Simulation summary

At the ωB97X-D3(BJ) level, the gas-phase oxidative addition Ru(acac)2(CO) + HI → RuH(acac)2I(CO) (acac: acetylacetonate) shows an atomic charge of Ru in the first reactant from Hirshfeld population analysis of 0.49 e, a reacting I-H bond distance in reactant 2 of 1.61 Å, an I-H Mayer BO (reacting bond, reactant 2) of 0.99 and a Hirshfeld charge on I in the second reactant of -0.06 e.